Relaxed structures from a DFT study of Si on Al's site next to Zr on Al's site in Al2O3 (R-3c)

They can include metastable forms and reference structures, such as a clean host or a free molecule. Learned potentials proposed many of the starting structures, and made any amorphous part.

A periodic cell (Al74O114SiZr, charge -2), relaxed in r2SCAN:
190
Lattice="4.7594 10.9914 -4.332 7.1392 -9.6175 -4.332 -11.8986 -1.3739 -4.332" pbc="T T T"
O -0.738 -1.487 -11.906
O 1.618 0.062 -11.858
O -0.934 1.374 -11.899
Al 0.008 -0.004 -11.053
Al 2.379 1.374 -10.743
Al 0.01 -2.745 -10.582
Al -2.365 1.374 -10.584
O 3.091 -2.863 -9.76
O -4.009 -1.27 -9.754
O 5.498 -1.26 -9.754
O -1.461 -0.01 -9.754
O -1.646 2.875 -9.76
O -1.643 -5.355 -9.739
O -3.826 -4.122 -9.738
O 0.915 -4.131 -9.748
O -1.646 -2.852 -9.745
O 0.713 -1.287 -9.725
O 3.309 0.01 -9.739
O -4.005 1.264 -9.738
O 0.734 1.251 -9.739
O 5.517 1.262 -9.726
O 3.095 2.86 -9.739
O -3.824 4.118 -9.746
O 0.908 4.147 -9.726
O -1.656 5.394 -9.748
Al -4.755 -5.503 -8.891
Al 0.007 -5.509 -8.899
Al -2.367 -1.369 -8.903
Al 2.379 -1.354 -8.92
Al 7.128 -1.366 -8.903
Al 0.017 2.737 -8.92
Al 4.741 2.738 -8.92
Al -4.733 2.752 -8.898
Al -2.395 6.87 -8.899
Al -4.713 -8.26 -8.374
Al -2.375 -4.129 -8.42
Al 2.371 -4.132 -8.432
Al -4.753 -0.003 -8.43
Al 0.019 0.01 -8.404
Al 4.74 0.012 -8.404
Al 9.521 0.008 -8.42
Al -2.385 4.134 -8.432
Al 2.378 4.099 -8.404
Al -4.769 8.293 -8.374
O 3.86 -1.455 -7.656
O -0.811 1.506 -7.656
O 4.088 4.07 -7.656
O -5.488 -6.76 -7.574
O -0.723 -6.748 -7.567
O -3.299 -5.487 -7.574
O 1.458 -5.502 -7.582
O -5.484 -4.253 -7.574
O -0.73 -4.236 -7.582
O 4.019 -4.24 -7.582
O 1.635 -2.703 -7.575
O -3.096 -2.65 -7.578
O 6.425 -2.642 -7.583
O -5.605 -1.431 -7.59
O -0.938 -1.371 -7.575
O 8.601 -1.356 -7.578
O 1.629 -0.225 -7.56
O -3.122 -0.122 -7.583
O 6.415 -0.127 -7.575
O -5.453 1.505 -7.585
O 4.139 1.523 -7.56
O 8.792 1.486 -7.582
O -3.302 2.76 -7.582
O 1.37 2.823 -7.56
O 6.282 2.768 -7.575
O -5.478 4.026 -7.581
O 8.795 4.014 -7.582
O -0.779 4.057 -7.575
O -7.853 5.621 -7.574
O -3.115 5.61 -7.582
O 1.661 5.619 -7.575
O -5.681 6.871 -7.574
O -0.924 6.872 -7.582
O -3.103 8.122 -7.567
O -0.863 -9.621 -7.526
O -3.136 -8.302 -7.526
Al -7.128 -6.876 -6.741
Al -2.388 -6.875 -6.721
Al 2.368 -6.877 -6.741
Al -4.729 -2.787 -6.735
Al -0.022 -2.757 -6.742
Al 4.781 -2.76 -6.749
Al 9.537 -2.702 -6.735
Al -7.076 1.423 -6.726
Al -2.402 1.361 -6.749
Al 7.158 1.36 -6.742
Al -4.76 5.509 -6.741
Al 0.002 5.519 -6.742
Al 4.758 5.521 -6.749
Al -2.381 9.627 -6.721
Al -0.008 -5.509 -6.252
Al 4.733 -5.488 -6.253
Al 2.379 -1.512 -6.311
Al -7.058 -1.401 -6.267
Al -2.399 -1.385 -6.256
Al 7.158 -1.384 -6.256
Al -9.537 2.832 -6.267
Al -4.74 2.767 -6.253
Al -0.12 2.816 -6.311
Al 4.878 2.817 -6.311
Al 7.145 6.843 -6.253
Al -2.388 6.883 -6.252
Al 2.379 6.891 -6.256
Al 2.371 -9.61 -6.25
Al -4.762 -5.507 -6.25
Zr 2.379 1.374 -6.159
O 3.33 -0.25 -5.504
O 0.498 1.363 -5.504
O 3.31 3.009 -5.504
O 3.119 -8.133 -5.416
O 0.933 -6.883 -5.428
O 5.65 -6.844 -5.413
O -1.658 -5.6 -5.421
O 3.098 -5.618 -5.414
O 7.865 -5.6 -5.394
O -8.797 -4.05 -5.413
O -4.027 -4.019 -5.413
O 0.717 -4.034 -5.406
O 5.5 -4.029 -5.416
O -6.197 -2.77 -5.407
O -1.476 -2.763 -5.422
O 3.315 -2.833 -5.428
O -8.709 -1.598 -5.39
O -4.038 -1.496 -5.406
O 0.705 -1.527 -5.427
O 5.545 -1.539 -5.405
Al -9.519 0 -5.401
O -6.404 0.11 -5.394
O -1.726 0.089 -5.405
O -3.86 1.372 -5.416
O 5.728 1.374 -5.427
O -8.541 1.501 -5.39
O -6.373 2.65 -5.413
O -1.731 2.667 -5.428
O -4.035 4.247 -5.414
O 0.704 4.274 -5.427
O 5.555 4.287 -5.428
O -1.473 5.517 -5.406
O 3.319 5.572 -5.405
O 0.724 6.781 -5.422
O 5.497 6.778 -5.416
O 3.102 8.366 -5.406
O 0.912 9.618 -5.413
Al 4.767 -8.231 -4.567
Al -2.382 -4.136 -4.571
Al 2.369 -4.148 -4.566
Al -4.768 -0.001 -4.559
Al -0.068 -0.035 -4.572
Al 4.823 -0.041 -4.572
Al -2.398 4.143 -4.566
Al 2.383 4.198 -4.572
Al 4.763 8.251 -4.559
Al 2.392 -6.872 -4.1
Al -0.007 -2.752 -4.098
Al 4.764 -2.773 -4.098
Al -4.768 -2.749 -4.088
Al -2.404 1.382 -4.098
Al -0.001 5.503 -4.098
Al 4.778 5.512 -4.098
Al -7.178 1.341 -4.042
Si 2.379 1.374 -3.442
O 1.662 -5.391 -3.25
O -0.925 -4.106 -3.251
O 1.649 -2.901 -3.253
O -0.817 -1.301 -3.258
O 1.314 -0.225 -3.268
O 4.296 1.251 -3.269
O 1.527 3.096 -3.268
O -0.957 4.143 -3.253
O 1.661 5.479 -3.258
O 3.845 -4.14 -3.249
O -3.127 -2.864 -3.246
O -5.483 -1.27 -3.242
O 4.059 -1.296 -3.225
O -3.322 0.006 -3.242
O -5.491 1.262 -3.242
O -0.773 1.253 -3.225
O -3.128 2.861 -3.249
O 3.851 4.164 -3.225
Al 2.39 -1.453 -2.394
Al -2.429 -1.381 -2.403
Al -0.075 2.778 -2.394
Al -0.064 -0.057 -1.935
O 0.916 -1.379 -1.062
O -1.681 -0.119 -1.075
O 0.59 1.47 -1.058
